First-principles data

S_O defect near the amorphous HfO2/1L MoS2 interface, 5.5 Å into the amorphous HfO2 from interface 2, at a site bonded to 3 Hf, Fermi level at the VBM of monolayer MoS2, against orthorhombic S8 and O2 molecules
functional: HISS
remark: one site in one model; not converged with the cell's size; its depth differs with its charge; not checked against measurements
formation energy, charge state +4: -2.02 eV
formation energy, charge state +2: 0.92 eV

amorphous In-Ga-Zn oxide (In:Ga:Zn = 3:2:1), O atom (neighbours Ga at 1.86 Å (which has 5 O), Zn at 2.05 Å (4 O), In at 2.14 Å (5 O), In at 2.30 Å (6 O); 2.92 Å from the defect) at an O vacancy holding two H (charge 0; as two H on metals; the missing O was bonded to 2 In and 2 Ga; nearest metals Ga at 1.6 Å, Ga at 1.9 Å, In at 2.9 Å, In at 3.4 Å and In at 3.5 Å)
functional: HSE06 ΔSCF on r²SCAN geometries
remark: not checked against measurements; a learned potential made the glass; includes a lasting rearrangement of the glass
ΔEB(O 1s) with respect to the pristine-film O average: 1.03 eV